| compound | space group | system | theory | remark | result |
|---|---|---|---|---|---|
| monoclinic HfO2 | P21/c | Re on Hf's site, net spin 1 μB at charge -2 and 0 μB at charge -3, in a metastable form at charge -2 | r²SCAN | one charge is never the lowest (negative U); such values missed their lab check | structural relaxation energy of the q = -2 state from the atomic positions of the q = -3 state 0.80 eV; Huang–Rhys factor on the q = -2 potential energy surface, starting from the q = -3 structure 20; effective mode energy in charge state -2, one-dimensional -2/-3 configuration coordinate 30 meV; structural relaxation energy of the q = -3 state from the atomic positions of the q = -2 state 0.74 eV; Huang–Rhys factor on the q = -3 potential energy surface, starting from the q = -2 structure 19; effective mode energy in charge state -3, one-dimensional -2/-3 configuration coordinate 30 meV |
| reaction Ti(NH2)(g) → Ti(g) + NH2(g) | - | - | B2GP-PLYP-D3(BJ)//ωB97X-D3(BJ) | not checked against measurements; a ground state's spin is unsure | BDE(0 K) 3.23 eV |
| the gas-phase dissociation BMe(AsH3)⁺ → BMe⁺ + AsH3 | - | - | ωB97M-V//ωB97X-D3(BJ) | not checked against measurements | E_diss at 0 K 2.23 eV |
| single Co atom adsorbed on Cu(111) at a biaxial strain of −1.5% | - | - | GGA-PBEsol | not checked against measurements | surface migration energy by the hopping mechanism, easiest direction 0.038 eV |
| a free-standing (100) film of 6 cation layers cut from polar orthorhombic (Pca21) Hf0.5Zr0.5O2 | - | polar axis c, Hf and Zr in alternate planes, 1×2 cell, bare, doped with 2 La for Hf and 1 O vacancy per 51 Å² cell, dopants in the middle layers | r2SCAN+rVV10 | not checked against measurements; the doped film is only metastable | solution energy (hexagonal La2O3 consumed, monoclinic HfO2 formed) 0.898 eV per La |
| dissociative electron attachment to gas-phase IF2 yielding F⁻ and IF | - | - | B2GP-PLYP-D3(BJ)//ωB97X-D3(BJ) | not checked against measurements | 0 K thermochemical limit for the reaction -1.30 eV |
| bare α-Al2O3(0001) | - | ordered monolayer of the phosphonic acid C12H24F3O3P (R-PO(OH)2 → RPO3H* + H*, R = 12,12,12-trifluorododecyl, H* on a surface anion), 2.56 molecules per nm², 1 per cell | r2SCAN+rVV10 on rev-vdW-DF2 geometries | this kind of calculation missed its lab check; such changes were mostly too negative; protons moved, so the layer isn't quite the equation's product; includes a rearrangement of the surface | coating-induced work function change Δφ from the vacuum level shift under flat-band conditions 0.43 eV |
| bare Mo(110) | - | reaction [CH3O3S]* + Mo(CO)6 → [CH3O3S]Mo(CO)5* + CO at a full inhibitor layer of methanesulfonic acid (bound by MeSO3H → CH3SO3* + ½ H2; 5.9 per nm²), less one molecule per cell,, 1.54 nm² cell, gas at 10 Pa | transition-state theory on r2SCAN+rVV10 | not checked against measurements; the reference layer relaxed to a lower form; with estimated vibrations | log10 of the site-normalized net reaction rate in s⁻¹ at 150 °C, with competing channels neglected -11.0; log10 of the site-normalized net reaction rate in s⁻¹ at 250 °C, with competing channels neglected -9.6; log10 of the site-normalized net reaction rate in s⁻¹ at 350 °C, with competing channels neglected -8.6 |